r2SCAN run on hexagonal LaIrIn in P-62m, neutral Va_Ir, Wyckoff position 2d (1/3, 2/3, 0.5), Ir-rich conditions finished: ΔE_f = 1.07 eV